{"formula": "α-GaN", "case": "arsenic on the nitrogen site (As(N)), charge +1, spin 1/2, about C1 symmetry, nucleus: Ga with 3 N at 1.92 to 1.93 Å and 1 As at 2.29 Å, 2.29 Å from the atom with the most spin", "xc": "DD-PBE0 on HSE06 geometries", "remark": "the isotropic part lacks core polarization", "isotropic ⁶⁹Ga hyperfine coupling a [MHz]": -45.3, "axial ⁶⁹Ga hyperfine coupling b (A∥ = a + 2b) [MHz]": -1.69}